Simulation summary

W4Ta2CN5 (Cm) / rev-vdW-DF2 / average volume per atom 10.5 Å^3/atom